DFT results

formula & space group & case & functional & result \\
\hline
In3AsSb2 & Imm2 & +0.75% biaxial strain in the (001) plane & DFT-PBEsol & E$_{strain}$ 0.685 meV atom⁻¹; ⟨σ$_∥$⟩ (tension positive) 0.439 GPa \\
Zn$_2$SeTe & P$\bar{6}$m2 & - & DFT-r2SCAN & mean density of states in a window of roughly ±0.2 eV centred on E$_F$ 0.187 states/eV per atom; mean Fermi speed 4.785 10⁵ m/s \\
TiTaO4 & P-421m & -2.25% biaxial strain in the (001) plane, other dimensions held & DFT-r2SCAN & net magnetic moment μ 0.17 μB/atom \\
Sr$_2$TiNbO$_6$ & P4/mmm & +1.5% biaxial strain in the (001) plane, other dimensions held & DFT-PBEsol & mean density of states in a window of roughly ±0.2 eV centred on E$_F$ 0.200 states/eV per atom; E$_{strain}$ 7.210 meV atom⁻¹; ⟨σ$_∥$⟩ (tension positive) 6.359 GPa \\